{"compound": "SnGeSSe", "space_group": "R3m", "system": "neutral Sn vacancy, 28-atom cell, from the pure elements", "method": "optB86b-vdW", "remark": "doubtful: it includes the strain energy of another functional's geometry", "energy of formation [eV]": 1.31}
{"compound": "hexagonal LaAgO2", "space_group": "P63/mmc, #194", "system": "(11-20) surface plane, 5.8-Å-thick slab", "method": "DFT-r2SCAN", "ionisation energy [eV]": 4.04}
{"compound": "rhombohedral InAlO3", "space_group": "R3m, #160", "system": "(11-20) surface plane, 6.6-Å-thick slab", "method": "DFT-r2SCAN", "ionisation energy [eV]": 6.77}
{"compound": "ZrRe2", "space_group": "P63/mmc", "system": "neutral Zr vacancy, 36-atom cell", "method": "DFT-PBE", "density of states within about 0.4 eV of the Fermi energy [states/eV per atom]": 0.876}
{"compound": "rhombohedral Hf2Zr2N3", "space_group": "R3m, #160", "system": "(11-20) surface plane, 4.8-Å-thick slab", "method": "DFT-PBE", "work function φ [eV]": 3.37}
{"compound": "orthorhombic LuSc2TaO7", "space_group": "C2221, #20", "method": "DFT-PBEsol", "crystal density [g/cc]": 7.209, "⟨d_NN⟩ [Å]": 2.022, "a-axis lattice constant [Å]": 7.071, "unit cell dimension b [Å]": 10.03, "c [Å]": 7.248, "average nearest-neighbor distance around Lu (CN = 6) [Å]": 2.351}
{"compound": "orthorhombic GeSiO4", "space_group": "Cmmm, #65", "method": "DFT-PBEsol", "a-axis lattice constant [Å]": 6.066, "unit cell dimension b [Å]": 6.134, "c [Å]": 2.783, "crystal density [g/cc]": 5.283, "⟨d_NN⟩ [Å]": 1.809, "shortest interatomic distance [Å]": 1.798}
{"compound": "In5AlSb6", "space_group": "P1", "system": "Cd substituting for In (site 1 of 5), 1 in 10", "method": "MACE-MPA-0 (machine-learned potential)", "ΔE_sub [eV]": 0.09}